hybrid DFT (HSE06) predicts that Cs5AtBr4 (#71) has a computed band gap E_g of 4.5 eV.